With optB86b-vdW, we obtain for hexagonal Pb₃RuY₃Ge₂ (P6̄2m) (fixed Y₃RuGa₃Ge₂ cell) (remark: doubtful) a density of states within about 0.2 eV of the Fermi energy of 0.445 states/eV per atom.
Calculations on Sr2Ir (Fm-3m) with r2SCAN yield a mean atomic volume of 31.4 A^3/atom.
With PBEsol, we obtain for orthorhombic Nb₂VHfN₂ (Amm2) a volumetric mass density of 9.408 g cm⁻³, an average distance from each atom to its closest neighbor of 2.045 Å, a lattice parameter a of 3.060 Å, a lattice constant b of 7.280 Å, a c-axis length of 7.024 Å and a mean bond length between the Nb site and its 3 nearest neighbours of 2.152 Å.
Calculations on rhombohedral VCr₂CdO₆ (R3) with HSE06 yield a maximum site-projected spin moment of 2.898 μB.
With PBEsol, we obtain for rhombohedral NiO (R3̄m) (under uniaxial strain of -0.75% in the [11̄00] direction) (remark: doubtful) a reciprocal of the direction-averaged inverse hole effective mass of 0.909 m₀. Experiment gives unstrained NiO (rocksalt, Fm-3m) a hole mass of 6 m_e.
Calculations on rhombohedral B₂Al₅As₄Sb₃ (R3m) with PET-OMat-S (machine-learned potential) yield a mean atomic volume of 23.3 A^3/atom.
With PET-OMAD-S (machine-learned potential), we obtain for rock-salt SrO (biaxial ε∥ = +2%, (110) plane) an elastic strain energy of 7.292 meV atom⁻¹ and a mean biaxial stress (tension positive) of 3.407 GPa.
With PBEsol, we obtain for trigonal RuTi₂ (P3̄m1) a magnetic moment of 0.25 μB/atom.